Relaxed structures from a DFT study of the ligand transfer F* + BCl3 → Cl* + BFCl2, which hands Cl to a top Ga atom (originally bonded to 5 F; already with 2 Cl in place of as many F) on GaF3(01-12) at its fivefold site

They can include metastable forms and reference structures, such as a clean host or a free molecule. Learned potentials proposed many of the starting structures, and made any amorphous part.

A slab (BCl5F142Ga48), relaxed in r2SCAN+rVV10 with the first 56 atoms held:
196
Lattice="14.2072 0 0 0.9766 14.1736 0 0 0 27.5" pbc="T T F"
F 6.819 0.623 6
F 13.922 0.623 6
F 3.511 4.167 6.001
F 10.614 4.166 6
F 7.306 7.71 6
F 14.411 7.71 6
F 3.999 11.253 6
F 11.103 11.253 6
F 2.131 0.551 7.268
F 9.235 0.551 7.268
F 4.355 1.89 7.332
F 11.459 1.89 7.331
F 5.927 4.095 7.269
F 13.031 4.095 7.268
F 1.047 5.433 7.332
F 8.151 5.433 7.331
F 2.62 7.638 7.269
F 9.723 7.638 7.268
F 4.843 8.977 7.332
F 11.947 8.977 7.331
F 6.415 11.182 7.269
F 13.519 11.181 7.269
F 1.536 12.52 7.332
F 8.639 12.52 7.331
Ga 0.254 0.226 7.605
Ga 7.357 0.226 7.605
Ga 4.05 3.77 7.606
Ga 11.153 3.77 7.605
Ga 0.742 7.313 7.606
Ga 7.846 7.313 7.605
Ga 4.538 10.857 7.605
Ga 11.642 10.857 7.605
Ga 3.792 0.278 8.02
Ga 10.896 0.278 8.02
Ga 0.484 3.821 8.02
Ga 7.588 3.821 8.02
Ga 4.28 7.365 8.02
Ga 11.384 7.365 8.02
Ga 0.973 10.908 8.02
Ga 8.076 10.908 8.02
F 7.137 2.047 8.249
F 14.241 2.047 8.249
F 2.252 3.317 8.225
F 9.355 3.317 8.225
F 3.829 5.591 8.25
F 10.933 5.591 8.249
F 6.048 6.86 8.226
F 13.151 6.86 8.225
F 7.626 9.134 8.249
F 14.729 9.134 8.25
F 2.74 10.403 8.225
F 9.844 10.403 8.225
F 4.318 12.678 8.249
F 11.421 12.678 8.249
F 6.536 13.947 8.225
F 13.639 13.947 8.225
F 4.581 3.428 9.452
F 11.678 3.446 9.463
F 1.22 7.017 9.502
F 8.367 6.993 9.463
F 5.074 10.53 9.456
F 12.129 10.572 9.515
F 1.759 14.07 9.458
F 8.852 14.078 9.467
F 3.413 0.874 9.71
F 10.519 0.866 9.713
F 7.219 4.42 9.711
F 14.315 4.415 9.711
F 3.903 7.988 9.696
F 11.036 7.959 9.717
F 7.723 11.509 9.716
F 14.786 11.528 9.692
F 12.872 0.884 10.842
F 2.464 4.409 10.845
F 4.83 5.775 10.835
F 6.256 7.97 10.821
F 2.96 11.513 10.81
F 5.763 0.881 10.858
F 1.021 2.239 10.866
F 8.117 2.243 10.876
F 9.569 4.433 10.858
F 11.924 5.786 10.876
F 13.368 7.981 10.948
F 1.512 9.308 10.918
F 8.603 9.329 10.891
F 10.063 11.535 10.949
F 5.29 12.865 10.881
F 12.401 12.866 10.939
Ga 0.465 0.468 11.202
Ga 7.571 0.467 11.219
Ga 4.273 4.005 11.19
Ga 11.376 4.013 11.214
Ga 8.053 7.554 11.218
Ga 4.754 11.087 11.204
Ga 0.954 7.543 11.312
Ga 11.862 11.092 11.327
Ga 4.517 7.547 11.443
Ga 1.206 11.104 11.415
Ga 4.022 0.468 11.476
Ga 11.126 0.476 11.481
Ga 0.721 4.009 11.476
Ga 7.831 4.017 11.483
Ga 11.612 7.552 11.501
Ga 8.311 11.106 11.491
F 2.211 0.052 11.826
F 9.314 0.06 11.836
F 3.738 2.296 11.835
F 10.83 2.308 11.823
F 6.018 3.59 11.819
F 13.12 3.585 11.834
F 7.52 5.843 11.84
F 2.728 7.064 11.76
F 9.795 7.115 11.804
F 4.243 9.378 11.83
F 6.495 10.681 11.82
F 13.64 10.656 11.828
F 0.927 12.931 11.829
F 8 12.937 11.843
F 0.415 5.816 11.862
F 11.299 9.369 11.856
F 3.911 4.645 12.949
F 0.098 1.121 12.969
F 7.187 1.114 12.983
F 11.018 4.654 12.981
F 7.611 8.186 12.985
F 4.365 11.698 12.998
F 0.644 8.075 13.137
F 1.844 10.806 13.136
F 11.595 11.659 13.13
F 4.542 0.087 13.232
F 11.694 0.187 13.225
F 1.248 3.674 13.242
F 8.383 3.692 13.239
F 5.114 7.215 13.188
F 8.812 10.751 13.249
F 12.138 7.193 13.265
F 3.027 8.246 14.024
F 9.954 8.121 14.28
F 2.478 1.04 14.436
F 9.571 1.073 14.414
F 4.911 2.387 14.381
F 11.993 2.482 14.428
F 6.304 4.522 14.428
F 12.381 9.494 14.425
F 6.726 11.63 14.396
F 13.917 11.758 14.379
F 1.695 5.975 14.469
F 8.54 6.022 14.547
F 2.046 13.131 14.514
F 9.125 13.083 14.47
Ga 4.512 4.17 14.607
F 13.405 4.62 14.564
Ga 7.783 0.702 14.664
Ga 0.668 0.785 14.663
Ga 11.59 4.264 14.675
Ga 8.171 7.814 14.688
Ga 4.94 11.377 14.697
F 5.237 9.549 14.779
Ga 1.397 7.809 14.873
Ga 12.129 11.303 14.935
Ga 1.459 11.378 14.892
Ga 4.611 7.724 14.995
Ga 4.293 0.689 15.076
Ga 11.374 0.733 15.068
Ga 8.088 4.203 15.115
Ga 1.045 4.267 15.098
Ga 11.712 7.822 15.069
Ga 8.544 11.321 15.089
F 2.891 3.714 15.319
F 4.368 5.852 15.335
F 1.054 9.639 15.324
F 6.134 0.24 15.361
F 13.25 0.289 15.361
F 9.934 3.783 15.356
F 11.31 5.929 15.395
F 6.462 7.432 15.423
F 10.348 10.897 15.376
F 3.253 11.026 15.416
F 11.863 13.108 15.379
F 0.528 2.422 15.451
F 7.617 2.359 15.451
F 8.056 9.463 15.467
F 4.812 13.03 15.478
Cl 13.803 7.335 16.104
F 11.021 8.305 16.607
F 3.928 1.293 16.666
F 11.044 1.375 16.654
F 7.698 4.749 16.722
Cl 3.19 7.971 16.732
F 8.064 11.887 16.665
F 1.053 12.022 16.66
F 0.839 4.723 16.763
Cl 12.814 10.774 17.094
B 14.392 11.768 17.839
Cl 13.855 13.326 18.481
Cl 0.999 10.607 18.913

A slab (BCl5F142Ga48), relaxed in r2SCAN+rVV10 with the first 56 atoms held:
196
Lattice="14.2072 0 0 0.9766 14.1736 0 0 0 27.5" pbc="T T F"
F 6.819 0.623 6
F 13.922 0.623 6
F 3.511 4.167 6.001
F 10.614 4.166 6
F 7.306 7.71 6
F 14.411 7.71 6
F 3.999 11.253 6
F 11.103 11.253 6
F 2.131 0.551 7.268
F 9.235 0.551 7.268
F 4.355 1.89 7.332
F 11.459 1.89 7.331
F 5.927 4.095 7.269
F 13.031 4.095 7.268
F 1.047 5.433 7.332
F 8.151 5.433 7.331
F 2.62 7.638 7.269
F 9.723 7.638 7.268
F 4.843 8.977 7.332
F 11.947 8.977 7.331
F 6.415 11.182 7.269
F 13.519 11.181 7.269
F 1.536 12.52 7.332
F 8.639 12.52 7.331
Ga 0.254 0.226 7.605
Ga 7.357 0.226 7.605
Ga 4.05 3.77 7.606
Ga 11.153 3.77 7.605
Ga 0.742 7.313 7.606
Ga 7.846 7.313 7.605
Ga 4.538 10.857 7.605
Ga 11.642 10.857 7.605
Ga 3.792 0.278 8.02
Ga 10.896 0.278 8.02
Ga 0.484 3.821 8.02
Ga 7.588 3.821 8.02
Ga 4.28 7.365 8.02
Ga 11.384 7.365 8.02
Ga 0.973 10.908 8.02
Ga 8.076 10.908 8.02
F 7.137 2.047 8.249
F 14.241 2.047 8.249
F 2.252 3.317 8.225
F 9.355 3.317 8.225
F 3.829 5.591 8.25
F 10.933 5.591 8.249
F 6.048 6.86 8.226
F 13.151 6.86 8.225
F 7.626 9.134 8.249
F 14.729 9.134 8.25
F 2.74 10.403 8.225
F 9.844 10.403 8.225
F 4.318 12.678 8.249
F 11.421 12.678 8.249
F 6.536 13.947 8.225
F 13.639 13.947 8.225
F 4.576 3.429 9.455
F 11.689 3.426 9.45
F 1.227 7.02 9.506
F 8.333 7.018 9.483
F 5.069 10.536 9.461
F 12.137 10.577 9.51
F 1.756 14.071 9.462
F 8.851 14.075 9.465
F 3.408 0.871 9.712
F 10.515 0.862 9.713
F 7.209 4.415 9.708
F 14.322 4.414 9.714
F 3.915 7.985 9.702
F 11.045 7.988 9.699
F 7.722 11.499 9.719
F 14.787 11.528 9.694
F 12.87 0.877 10.847
F 9.571 4.407 10.832
F 4.831 5.777 10.841
F 11.951 5.767 10.829
F 2.956 11.516 10.82
F 5.755 0.883 10.855
F 1.019 2.239 10.875
F 8.115 2.238 10.866
F 2.465 4.411 10.855
F 6.262 7.985 10.866
F 13.383 7.975 10.936
F 1.513 9.31 10.925
F 8.613 9.323 10.944
F 10.065 11.532 10.948
F 5.283 12.866 10.897
F 12.396 12.859 10.947
Ga 0.462 0.469 11.205
Ga 7.564 0.467 11.214
Ga 4.276 4.009 11.194
Ga 11.379 4.007 11.189
Ga 4.751 11.086 11.212
Ga 0.961 7.544 11.321
Ga 8.053 7.548 11.284
Ga 11.86 11.085 11.321
Ga 1.204 11.105 11.418
Ga 4.018 0.473 11.479
Ga 11.119 0.471 11.48
Ga 0.723 4.012 11.482
Ga 7.83 4.012 11.472
Ga 11.616 7.533 11.458
Ga 4.523 7.55 11.456
Ga 8.307 11.106 11.494
F 9.817 7.02 11.698
F 2.207 0.056 11.834
F 9.307 0.06 11.838
F 3.732 2.3 11.838
F 10.837 2.302 11.819
F 6.016 3.579 11.818
F 13.122 3.585 11.833
F 7.506 5.819 11.841
F 2.733 7.069 11.773
F 4.233 9.382 11.84
F 11.335 9.355 11.833
F 6.489 10.685 11.829
F 13.638 10.663 11.837
F 0.927 12.931 11.837
F 7.991 12.944 11.833
F 0.421 5.818 11.873
F 0.091 1.123 12.975
F 7.177 1.129 12.975
F 11.017 4.649 12.952
F 3.912 4.657 12.956
F 4.339 11.694 13.009
F 7.665 8.106 13.069
F 11.581 11.63 13.146
F 4.53 0.102 13.242
F 11.682 0.156 13.223
F 8.396 3.686 13.225
F 12.176 7.146 13.202
F 5.124 7.217 13.198
F 0.658 8.087 13.157
F 1.817 10.798 13.152
F 1.246 3.683 13.257
F 8.817 10.822 13.253
F 10.02 8.262 13.842
F 3.053 8.242 14.057
F 9.569 1.097 14.403
F 4.9 2.409 14.388
F 12.016 2.447 14.368
F 6.321 4.541 14.41
F 6.691 11.687 14.368
F 13.876 11.72 14.41
F 2.464 1.04 14.45
F 1.635 6.001 14.509
F 8.635 6.032 14.499
F 2.014 13.126 14.521
F 9.12 13.129 14.481
Ga 4.526 4.195 14.612
Ga 11.592 4.214 14.63
F 13.395 4.598 14.566
F 12.229 9.467 14.554
Ga 7.773 0.749 14.661
Ga 0.655 0.787 14.67
Ga 4.917 11.399 14.71
Ga 8.41 7.849 14.808
Ga 1.396 7.825 14.905
Ga 11.508 7.756 14.922
F 5.228 9.582 14.858
Ga 1.434 11.372 14.9
Ga 4.685 7.732 15.009
Ga 12.074 11.324 14.957
Ga 4.286 0.707 15.083
Ga 11.365 0.738 15.053
Ga 1.036 4.264 15.114
Ga 8.113 4.25 15.083
Ga 8.495 11.383 15.081
F 9.951 3.749 15.334
F 2.892 3.759 15.328
F 11.284 5.889 15.327
F 6.128 0.275 15.365
F 13.238 0.283 15.365
F 7.618 2.401 15.445
F 4.409 5.868 15.364
F 6.54 7.472 15.427
F 8.038 9.546 15.398
F 1.021 9.635 15.362
F 10.299 10.944 15.434
F 3.223 11.041 15.431
F 11.836 13.128 15.395
F 0.527 2.42 15.475
F 4.789 13.05 15.496
Cl 13.59 7.39 16.05
F 9.99 7.858 16.11
F 11.064 1.42 16.629
F 3.929 1.326 16.67
F 7.74 4.795 16.694
Cl 3.125 7.929 16.726
F 8.002 11.948 16.657
F 1.021 12.016 16.678
F 0.795 4.759 16.764
Cl 12.756 10.813 17.126
B 14.379 11.806 17.866
Cl 13.847 13.376 18.475
Cl 0.954 10.647 18.96

A slab (Cl3F141Ga48), relaxed in r2SCAN+rVV10 with the first 56 atoms held:
192
Lattice="14.2072 0 0 0.9766 14.1736 0 0 0 27.5" pbc="T T F"
F 6.819 0.623 6
F 13.922 0.623 6
F 3.511 4.167 6.001
F 10.614 4.166 6
F 7.306 7.71 6
F 14.411 7.71 6
F 3.999 11.253 6
F 11.103 11.253 6
F 2.131 0.551 7.268
F 9.235 0.551 7.268
F 4.355 1.89 7.332
F 11.459 1.89 7.331
F 5.927 4.095 7.269
F 13.031 4.095 7.268
F 1.047 5.433 7.332
F 8.151 5.433 7.331
F 2.62 7.638 7.269
F 9.723 7.638 7.268
F 4.843 8.977 7.332
F 11.947 8.977 7.331
F 6.415 11.182 7.269
F 13.519 11.181 7.269
F 1.536 12.52 7.332
F 8.639 12.52 7.331
Ga 0.254 0.226 7.605
Ga 7.357 0.226 7.605
Ga 4.05 3.77 7.606
Ga 11.153 3.77 7.605
Ga 0.742 7.313 7.606
Ga 7.846 7.313 7.605
Ga 4.538 10.857 7.605
Ga 11.642 10.857 7.605
Ga 3.792 0.278 8.02
Ga 10.896 0.278 8.02
Ga 0.484 3.821 8.02
Ga 7.588 3.821 8.02
Ga 4.28 7.365 8.02
Ga 11.384 7.365 8.02
Ga 0.973 10.908 8.02
Ga 8.076 10.908 8.02
F 7.137 2.047 8.249
F 14.241 2.047 8.249
F 2.252 3.317 8.225
F 9.355 3.317 8.225
F 3.829 5.591 8.25
F 10.933 5.591 8.249
F 6.048 6.86 8.226
F 13.151 6.86 8.225
F 7.626 9.134 8.249
F 14.729 9.134 8.25
F 2.74 10.403 8.225
F 9.844 10.403 8.225
F 4.318 12.678 8.249
F 11.421 12.678 8.249
F 6.536 13.947 8.225
F 13.639 13.947 8.225
F 11.691 3.428 9.449
F 4.554 3.436 9.471
F 1.208 7.033 9.542
F 8.353 7.014 9.474
F 12.181 10.54 9.461
F 5.043 10.57 9.485
F 1.743 14.072 9.473
F 8.854 14.08 9.464
F 3.407 0.861 9.718
F 10.521 0.877 9.71
F 7.197 4.415 9.703
F 14.333 4.401 9.724
F 3.893 7.952 9.698
F 11.08 7.991 9.71
F 7.722 11.512 9.71
F 14.742 11.567 9.667
F 9.564 4.401 10.817
F 4.811 5.767 10.837
F 11.956 5.776 10.846
F 2.944 11.547 10.821
F 5.753 0.887 10.855
F 12.869 0.869 10.875
F 1.009 2.233 10.914
F 8.11 2.237 10.867
F 2.456 4.42 10.894
F 6.271 7.993 10.854
F 1.464 9.317 10.897
F 8.637 9.328 10.916
F 10.062 11.53 10.856
F 5.282 12.872 10.939
F 12.399 12.875 10.876
F 13.402 8.001 11.013
Ga 0.466 0.464 11.223
Ga 7.557 0.469 11.214
Ga 4.267 4.01 11.229
Ga 11.373 4.012 11.182
Ga 11.852 11.096 11.206
Ga 8.065 7.555 11.262
Ga 1.192 11.115 11.344
Ga 4.742 11.092 11.283
Ga 0.978 7.547 11.392
Ga 4.534 7.549 11.444
Ga 4.017 0.477 11.494
Ga 11.113 0.472 11.479
Ga 0.716 4.015 11.509
Ga 7.819 4.015 11.462
Ga 11.631 7.544 11.483
Ga 8.312 11.105 11.482
F 9.836 7.043 11.713
F 4.143 9.369 11.746
F 2.202 0.05 11.846
F 9.308 0.056 11.83
F 10.84 2.297 11.828
F 6.01 3.584 11.828
F 13.111 3.581 11.831
F 7.515 5.826 11.818
F 2.741 7.102 11.846
F 11.358 9.395 11.826
F 6.511 10.671 11.797
F 13.613 10.733 11.846
F 8.006 12.942 11.83
F 3.723 2.302 11.85
F 0.409 5.823 11.896
F 0.927 12.919 11.861
F 10.978 4.63 12.934
F 7.172 1.12 12.982
F 14.264 1.052 13.017
F 3.899 4.646 13.011
F 7.744 8.112 13.04
F 11.505 11.765 12.992
F 5.126 7.107 13.146
F 1.788 10.73 13.062
F 4.386 11.654 13.079
F 11.639 0.111 13.247
F 8.353 3.666 13.215
F 12.204 7.182 13.228
F 8.893 10.859 13.229
F 4.553 0.174 13.261
F 1.233 3.648 13.279
F 0.769 8.111 13.275
F 10.115 8.335 13.863
F 5.406 9.479 13.932
F 2.408 0.923 14.433
F 9.542 1.059 14.421
F 11.98 2.408 14.409
F 8.712 5.989 14.385
F 3.158 8.241 14.428
F 6.749 11.671 14.382
F 6.278 4.572 14.457
F 13.333 4.571 14.476
F 1.457 5.98 14.455
F 9.112 13.137 14.517
F 4.749 2.483 14.612
Ga 11.544 4.189 14.613
F 12.283 9.593 14.632
F 13.841 11.724 14.641
Ga 0.612 0.763 14.721
Ga 7.726 0.756 14.682
Ga 4.476 4.33 14.718
Ga 11.953 11.381 14.7
Ga 8.498 7.816 14.772
Ga 5.016 11.128 14.825
Ga 1.441 11.255 14.76
F 1.877 13.059 14.796
Ga 4.967 7.903 14.916
Ga 11.516 7.733 14.972
Ga 4.227 0.617 15.116
Ga 11.316 0.722 15.076
Ga 0.954 4.281 15.124
Ga 8.104 4.272 15.056
Ga 1.4 7.76 15.101
Ga 8.484 11.377 15.088
F 9.919 3.681 15.316
F 11.206 5.845 15.29
F 6.737 7.365 15.341
F 8.095 9.538 15.332
F 3.144 10.958 15.332
F 6.094 0.294 15.408
F 13.18 0.311 15.433
F 7.594 2.42 15.44
F 4.445 6.091 15.419
F 0.916 9.662 15.434
F 4.809 12.908 15.42
F 0.545 2.404 15.491
F 2.837 3.969 15.463
F 10.339 10.968 15.467
F 11.869 13.043 15.469
F 9.924 7.794 16.107
Cl 13.324 7.484 16.196
Cl 5.17 9.562 16.614
F 3.75 1.101 16.718
F 10.973 1.288 16.686
F 7.79 4.856 16.665
F 8.092 11.918 16.701
F 0.504 4.7 16.751
Cl 2.185 7.488 17.095
